Calculated properties

| crystal | symmetry | case | theory | formation energy [eV atom⁻¹] |
|---|---|---|---|---|
| BaCoP2O7 | P-1 | - | r2SCAN+U | -2.64 |
| Sc4Zr5S9 | P-6m2 | - | r2SCAN+rVV10 | -1.97 |
| MoGa2O5 | P-1 | - | r2SCAN | -2.05 |
| Re2Nb2Ba3K2O13 | C2/m | - | r2SCAN | -2.52 |
| Rh3Te8 | P2/m | - | r2SCAN | -0.38 |
| Ir2Mn4H11 | P1 | - | r2SCAN | -0.15 |
| LaP2 | P21/c | without spin polarization | r2SCAN+rVV10 | -1.28 |
| VGaSi2 | C2 | - | r2SCAN | -0.18 |
| Fe2Ni4O11 | R3m | - | r2SCAN+U | -0.92 |
| W8Sn5O22 | P63/m | without spin polarization | r2SCAN+rVV10 | -2.01 |
| GaBaGe | P3m1 | - | r2SCAN | -0.64 |
| Pt2O2(SeO3) | Cmc21 | - | r2SCAN+rVV10 | -0.61 |
| Al7Cu25 | Fm-3m | - | r2SCAN | -0.15 |
| WNbZr4N6 | Pm | - | r2SCAN | -1.50 |
| Sr2AgF7 | P-1 | - | r2SCAN | -3.02 |
| CoLaC | P21/c | - | r2SCAN | -0.20 |
| Bi2PdMn2 | Imm2 | - | r2SCAN+rVV10 | -0.11 |
| Rh5V3 | Amm2 | - | r2SCAN | -0.41 |
| Ir2CaO5 | P-1 | - | r2SCAN | -1.44 |
| Pd2NiIn | Fm-3m | - | PBEsol | -0.29 |
| Bi4Pd3Rh2 | Amm2 | - | r2SCAN+rVV10 | -0.22 |
| ZnCu2Ge2 | P-3m1 | - | r2SCAN | -0.02 |
| Ta3CoB4 | Pnma | - | r2SCAN | -0.67 |
| MnY4N5 | P-1 | - | r2SCAN | -1.64 |
| Ir4O7 | Imma | without spin polarization | r2SCAN | -0.69 |
| Mg5Si | P21/m | - | r2SCAN | -0.03 |
| Ta4Fe2O13 | C2/c | - | r2SCAN | -2.68 |
| RuAgS3 | P21 | without spin polarization | r2SCAN+rVV10 | -0.42 |
| AlScAg2O4 | P2/m | - | r2SCAN | -2.29 |
| Pd8CoZrSc2 | P4/mmm | - | r2SCAN | -0.78 |
| BaNi2Al | Pmmn | - | r2SCAN | -0.28 |
| Al2LiH7 | C2/c | - | r2SCAN | -0.16 |